First-principles data

Crystal & Symmetry & System & Method & Remark & Result & observed \\
\hline
Ti$_{3}$IrO & No. 140 & In substituting for Ir, substitution level 1/8 & SOGGA & doubtful: it includes the strain energy of another functional's geometry & ΔE$_{sub}$ 1.44 eV & - \\
SnGeSeTe & No. 160 & (11-20) facet, 4.2 Å thick layer & PBEsol & - & ionisation energy 4.69 eV & - \\
NbO-type WN & - & (110) facet, 6.7 Å thick layer & rMS-RPBEl & - & work function Φ 3.35 eV & WN (phase not stated): work function 5 eV (capacitor top electrode material) \\
Na$_{2}$In$_{2}$AsP & No. 2 & - & PBEsol & - & electron effective mass 0.11 m₀ & - \\
MgTiPt$_{6}$ & No. 123 & Nb substituting for Ti, substitution level 1/4 & SOGGA & - & ΔE$_{sub}$ 0.63 eV & - \\
RuRhAlSi & F-43m & neutral Al vacancy, 32-atom cell, from the pure elements & HSE06 & doubtful: it includes the strain energy of another functional's geometry & formation energy 0.79 eV & - \\
L10 VRh & - & - & vdW-DF & - & electronic density of states near the Fermi level (within about 0.2 eV) 1.093 states/eV per atom; avg. Fermi velocity v$_{F}$ 4.425 10⁵ m/s & - \\
InGa$_{5}$AlSb$_{7}$ & No. 8 & neutral Ga vacancy defect (site 3 of 5), 42-atom cell, chemical potentials of the pure elements & r2SCAN & - & formation energy 2.48 eV & - \\
SrAg$_{3}$Ga$_{2}$ & No. 12 & - & HSE12s & - & electronic density of states near the Fermi level (within about 0.4 eV) 0.392 states/eV per atom & - \\
Ba$_{2}$Ga$_{3}$Al & No. 69 & neutral Ba vacancy defect (next to 2 Al and 10 Ga), cell size N$_{atoms}$ = 24 & MS1 & - & electronic density of states near the Fermi level (within about 0.4 eV) 0.641 states/eV per atom & - \\
SnGe4 & I41/a & (100) surface, 9.2 Å film, hydrogen-capped & HSE06 & - & conduction band minimum below the vacuum level 3.04 eV & - \\
InGa$_{2}$As$_{2}$Sb & No. 44 & (100) facet, 8.4 Å thick layer & HSE03 & - & conduction band minimum below the vacuum level 3.66 eV & - \\
In$_{2}$Al$_{3}$P$_{5}$ & No. 8 & Ga substituting for Al (site 2 of 3), substitution level 1/9 & r2SCAN & - & lattice parameter along the a axis 13.21 angstrom; b lattice parameter 3.982 angstrom; c lattice constant 9.773 angstrom; average bond length at the dopant site (4 nearest neighbors) 2.385 angstrom; per-atom volume change ΔV/V$_{0}$ -0.037 % & - \\
Ca$_{3}$La$_{3}$Sn$_{4}$ & No. 38 & - & r2SCAN & - & electronic density of states near the Fermi level (within about 0.4 eV) 0.546 states/eV per atom & - \\
CdO & - & (110)-oriented film, ~11 Å thick, outermost Cd replaced by Hg & MS0 & - & electronic density of states near the Fermi level (within about 0.2 eV) 0.138 states/eV per atom & - \\
Mg$_{6}$Ga$_{5}$Al & No. 71 & - & PBEsol & - & lowest zone-centre optic mode frequency (negative when imaginary) 58.57 cm-1 & - \\
Hf3Ti2Pt3 & P63/mcm & neutral Hf interstitial, 32-atom cell & r2SCAN & - & electronic density of states near the Fermi level (within about 0.4 eV) 0.866 states/eV per atom & - \\
SnSi$_{9}$ & No. 82 & neutral Sn vacancy defect, cell size N$_{atoms}$ = 40 & r2SCAN+rVV10 & - & calculated E$_{LUMO}$ − E$_{HOMO}$ 0.000 eV & - \\
Cu$_{2}$Te & No. 63 & neutral Cu vacancy defect (11-fold site), 36-atom host supercell, Te-rich regime & r2SCAN+D3(BJ) & - & formation energy 0.47 eV & - \\
Ti$_{3}$Cu & No. 223 & neutral Cu vacancy defect, 32-atom host supercell, Ti-rich regime & PBEsol & - & formation energy 2.54 eV & - \\
ZrSSe & No. 31 & two-dimensional crystal, 3-layer stack & LDA & doubtful & ionisation energy 6.02 eV & - \\
In$_{2}$GaP$_{2}$As & No. 119 & (100) facet, 8.2 Å thick layer & HSE06 & - & ionisation energy 5.43 eV & - \\
MgHf$_{2}$C & No. 166 & N substituting for C, substitution level 1/13 & r2SCAN & - & electronic density of states near the Fermi level (within about 0.4 eV) 0.419 states/eV per atom & - \\
CaSnF$_{6}$ & No. 225 & (001) facet, 4.2 Å thick layer & HSE06 & - & calculated electronic band gap 7.71 eV & - \\
YInSe$_{2}$ & No. 160 & (11-20) facet, 4.0 Å thick layer & r2SCAN & - & conduction band minimum below the vacuum level 3.08 eV & - \\
VTiSi4 & F222 & (110) surface, 8.1 Å film & rMS-RPBEl & - & electronic density of states near the Fermi level (within about 0.2 eV) 0.590 states/eV per atom & - \\
Zr$_{5}$SnGe$_{2}$ & No. 69 & Sb substituting for Ge, substitution level 1/8 & PBEsol & - & ΔE$_{sub}$ 0.40 eV & - \\
HfWTi$_{2}$O$_{8}$ & No. 115 & Mo substituting for W, substitution level 1/4 & r2SCAN & doubtful & ΔE$_{sub}$ -0.46 eV & - \\
Ca$_{2}$MgCoS$_{4}$ & No. 25 & - & HSE06 & - & max. atomic spin moment m$_{s}$ 2.551 Bohr magnetons & - \\
cubic Sc$_{2}$O$_{3}$ & No. 206 & Lu substituting for Sc (site 1 of 2), substitution level 1/16 & LDA & doubtful: it includes the strain energy of another functional's geometry & ΔE$_{sub}$ 0.25 eV & - \\
MgZn4S3Te2 & Cm & - & GW (G0W0 from r2SCAN) & - & calculated largest energy gap near the Fermi level 1.678 eV; calculated E$_{LUMO}$ − E$_{HOMO}$ 1.678 eV & - \\
SrAl2As2 & P63/mmc & neutral Sr interstitial, 40-atom cell, from the pure elements & HSE06 & doubtful: it includes the strain energy of another functional's geometry & formation energy 0.86 eV & - \\